Calculated properties

[PBEsol on HSE06 geometries] beta-Si3N4, As_{Si}, charge -2, spin 1/2, about C1 symmetry, nucleus: N with 2 Si at 1.71 Å and 1 As at 1.91 Å, 1.91 Å from the atom with the most spin (remark: this charge is never the stable one): isotropic ¹⁴N hyperfine coupling a = 0.50 MHz, axial ¹⁴N hyperfine coupling b (A∥ = a + 2b) = 2.36 MHz, quadrupole coupling eQVzz/h of ¹⁴N = -2.76 MHz, net spin on the atom (in its Voronoi cell) = 0.052 electrons
[HSE06] wurtzite AlN, C_{Al}, charge 0, spin 1/2, about Cs symmetry, nucleus: N with 1 C at 1.48 Å and 3 Al at 1.94 to 2.03 Å, 1.48 Å from the atom with the most spin: isotropic ¹⁴N hyperfine coupling a = -3.52 MHz, axial ¹⁴N hyperfine coupling b (A∥ = a + 2b) = 1.91 MHz, quadrupole coupling eQVzz/h of ¹⁴N = 3.23 MHz, field-gradient asymmetry η = 0.22, net spin on the atom (in its Voronoi cell) = 0.029 electrons, net s spin on the atom (in its PAW sphere) = -0.002 electrons